Ga3N2P (P3m1) was studied in r2SCAN+D3(BJ) (remark: doubtful: it includes the strain energy of another functional's geometry), where its energy of formation equals -0.40 eV/atom.
La2ScAlO6 (No. 187) was studied in PBE, where its hole mass (harmonic mean over directions) equals 2.365 m_e.
Within PBE, PbCdSe2O6 (No. 6) (remark: doubtful: it includes the strain energy of another functional's geometry) is found to have an energy of formation of -0.91 eV/atom.
Within PBEsol, PtFe4 (No. 139) is found to have a volume of 12.1 Å³/atom.
Within LDA, a two-dimensional crystal of ordered Sn0.5Ge0.5Sb2Se4 is found to have an ionization energy of 5.16 eV.
Pb5C4Ge (R3m) (at 5 GPa) was studied in PBEsol, where its density equals 9.825 g/cm³, its mean distance to the nearest neighbour equals 2.294 Å and its mean distance from the Pb site to its first shell of neighbours equals 2.273 Å.
GeTiSe4 (Cmmm) was studied in LAK, where its energy of formation equals -0.44 eV/atom.
ordered In0.5Al0.5Sb (No. 160) was studied in PBE, where its volume equals 33.2 Å³/atom.
Fe3AlH (No. 221) (-1.6% uniaxial strain parallel to [110]) was studied in LDA, where its density of states within about 0.2 eV of the Fermi level equals 0.995 states/eV per atom, its spin polarisation near the Fermi level equals -55.63 % and its largest spin moment on one atom equals 1.970 μB.
Within PET-OMat-S (machine-learned potential), GaAlNP (No. 156) (+2.4% uniaxial strain parallel to [11-20]) is found to have an energy relative to the unstrained cell of 3.485 meV/atom and a uniaxial stress, positive in tension of 2.760 GPa.
ordered Mg0.5Cd0.5Se (No. 156) was studied in PBEsol (remark: without LO-TO splitting), where its top optical phonon equals 270 cm-1.
Within LDA, La3Ti2CoO9 (P4/mmm) (at 16 GPa) is found to have a density of states within about 0.4 eV of the Fermi level of 0.288 states/eV per atom, a spin polarisation near the Fermi level of -3.40 % and a largest spin moment on one atom of 0.312 μB.